DFT results

YHf2Ga9 (P4/mmm, tetragonal) / DFT (r2SCAN) / enthalpy of formation -0.43 eV atom⁻¹
VOF2 (I4cm, tetragonal) / PBE0 / enthalpy of formation -3.01 eV atom⁻¹
MgCdGe2P4 (I-4) / r2SCAN+rVV10 / enthalpy of formation -0.27 eV atom⁻¹
V2Sb24O41 (P222, orthorhombic) / DFT (r2SCAN) / enthalpy of formation -1.46 eV atom⁻¹
Pd4Ag3 (R-3m, rhombohedral) / DFT (r2SCAN) / enthalpy of formation -0.06 eV atom⁻¹
double perovskite Ca2InTaO6 / DFT (r2SCAN) / enthalpy of formation -2.98 eV atom⁻¹
Hg5TeSe4 (P3m1, trigonal) / r2SCAN+rVV10 / enthalpy of formation -0.20 eV atom⁻¹
Mo2TeSe3 (P3m1, trigonal) / vdW-DF-cx / enthalpy of formation -0.57 eV atom⁻¹
SrSn3Te4 (R-3m) / r2SCAN+rVV10 / enthalpy of formation -0.68 eV atom⁻¹
Ti2Mn4Al3 (P-3m1, trigonal) / DFT (r2SCAN) / enthalpy of formation -0.31 eV atom⁻¹
CuZnAlTe3 (Cm, monoclinic) / r2SCAN+rVV10 / enthalpy of formation -0.43 eV atom⁻¹
Ho3Tl4 (R-3, rhombohedral) / DFT (r2SCAN) / enthalpy of formation -0.41 eV atom⁻¹
SrIn2As2 (P63/mmc, hexagonal) / r2SCAN+rVV10 / enthalpy of formation -0.80 eV atom⁻¹
Sc2CSb (P63/mmc, hexagonal) / DFT (r2SCAN) / enthalpy of formation -0.87 eV atom⁻¹
Y2AuSe (R-3m, rhombohedral) / DFT (r2SCAN) / enthalpy of formation -1.45 eV atom⁻¹
Fe2Zn (P-3m1, trigonal) / r2SCAN+rVV10 / enthalpy of formation 0.03 eV atom⁻¹
Ba6BiP3 (Pmn21, orthorhombic) / r2SCAN+rVV10 / enthalpy of formation -1.21 eV atom⁻¹
SrAg2GeTe4 (I222, orthorhombic) / DFT (r2SCAN) / enthalpy of formation -0.55 eV atom⁻¹
Cu4HfTe4 (I-42m, tetragonal) / r2SCAN+rVV10 / enthalpy of formation -0.33 eV atom⁻¹
Ra4Bi2O (I4mm, tetragonal) / r2SCAN+rVV10 / enthalpy of formation -1.57 eV atom⁻¹
Ag2GeTe3 (Imm2, orthorhombic) / r2SCAN+rVV10 / enthalpy of formation -0.04 eV atom⁻¹
Na3Cu2FeO6 (C2/m) / r2SCAN+U / enthalpy of formation -1.33 eV atom⁻¹
Sc3Al5O12 (Ia-3d, cubic) / hybrid DFT (HSE06) / enthalpy of formation -3.34 eV atom⁻¹
In6TeO12 (R-3, rhombohedral) / DFT (r2SCAN) / enthalpy of formation -1.72 eV atom⁻¹
ZnAlAsSe (R3m, rhombohedral) / r2SCAN+rVV10 / enthalpy of formation -0.72 eV atom⁻¹
Ba3Cu2O5 (Immm) / DFT (r2SCAN) / enthalpy of formation -2.03 eV atom⁻¹
Ba3Sc4O9 (R-3m) / r2SCAN0 / enthalpy of formation -3.58 eV atom⁻¹
Cu2ZnSiSeS3 (Cm) / DFT (r2SCAN) / enthalpy of formation -0.62 eV atom⁻¹
RbPbAsO4 (P21/m, monoclinic) / r2SCAN+rVV10 / enthalpy of formation -1.66 eV atom⁻¹
Cu2ZnGeSe2S2 (Pmn21, orthorhombic) / r2SCAN+rVV10 / enthalpy of formation -0.49 eV atom⁻¹
BaRh2Zn3 (P6/mmm) / DFT (r2SCAN) / enthalpy of formation -0.39 eV atom⁻¹
LiGeSbSe3 (P1, triclinic) / r2SCAN+rVV10 / enthalpy of formation -0.54 eV atom⁻¹